Simulation summary

compound & symmetry & method & perceptual lightness L* & CIELAB a* & CIE 1976 b* coordinate & C*ab \\
\hline
Y2Ni2Ge3 & Cmcm & r2SCAN & 76 & -1 & 4 & 5 \\
GaAlO₂ & R3̄m & r2SCAN & 72 & -7 & -4 & 8 \\
TaNb & Pm3̄m & r2SCAN & 72 & 5 & -4 & 6 \\
Zr₅Ru & C2/m & r2SCAN & 79 & 0.00 & 1 & 1 \\
MgTaPd₄ & C2/m & r2SCAN & 78 & 0.00 & 1 & 1 \\
Y2GaSi3 & Imm2 & r2SCAN & 79 & 0.00 & 4 & 4 \\
Rh₄Zn₃Ge & I4/mmm & r2SCAN & 77 & -4 & 0.00 & 4 \\
Sr3Ir2Ge4 & C2/m & r2SCAN & 70 & -2 & 2 & 2 \\
Rh₂IrGe₄ & C2/m & r2SCAN & 75 & 0.00 & 3 & 3 \\
Sc₄Mg₃Au & P4/mmm & r2SCAN & 78 & 0.00 & 1 & 1 \\
Ba₂Ag₄AuGa₃ & P4̄m2 & r2SCAN & 84 & -1 & 2 & 2 \\
InIrO4 & I41md & r2SCAN & 59 & -12 & 7 & 14 \\
SrMg₉Au₂ & I4₁/amd & r2SCAN & 89 & 1 & 1 & 2 \\
Nb₂Ni₂Au & P4/mbm & r2SCAN & 79 & -4 & -2 & 4 \\
NdAuSn & P6₃/mmc & r2SCAN & 74 & 1 & 10 & 10 \\
AuHg3Br & R-3m & r2SCAN+rVV10 & 69 & -1 & -9 & 9 \\
Mg3PdCu2In3 & P-62m & r2SCAN & 88 & -1 & -2 & 3 \\
La₈CoNi₂Ru & P2/m & r2SCAN & 78 & 0.00 & 0.00 & 0.00 \\
LaMg₄Cu₂ & P4₂/mnm & r2SCAN & 89 & -4 & 7 & 8 \\
CuIn₃Sn & C2/m & r2SCAN & 93 & 0.00 & 0.00 & 0.00 \\
Ba3Pd4Ag2 & C2/m & r2SCAN & 74 & -1 & 4 & 4 \\
Y₂Nb₃Si₄ & P2₁/c & r2SCAN & 74 & 1 & 0.00 & 1 \\
Y2Pt3CuGe4 & P-4m2 & r2SCAN & 73 & 8 & 5 & 9 \\
Ni2GaAs & P21/c & r2SCAN & 78 & 1 & 5 & 5 \\
LaScPt₂Zn₂ & P3̄m1 & r2SCAN & 77 & 6 & 10 & 11 \\
LaSc₂P₃ & P3̄m1 & r2SCAN & 68 & 0.00 & 1 & 1 \\
Ag3SnSe2S2 & C2 & r2SCAN+rVV10 & 53 & -2 & 6 & 6 \\
SrAu₂Ga & Pnma & r2SCAN & 79 & 2 & -1 & 2 \\
Pd₅Cu₂Ag₂ & P1̄ & r2SCAN & 82 & 1 & 5 & 5 \\
VWP2 & P-3m1 & r2SCAN & 77 & -1 & 4 & 4 \\
AuBe & P2₁3 & r2SCAN & 83 & 3 & 13 & 13 \\
Mg₃AgIn₁₂ & P4/mmm & r2SCAN & 96 & 0.00 & 0.00 & 0.00 \\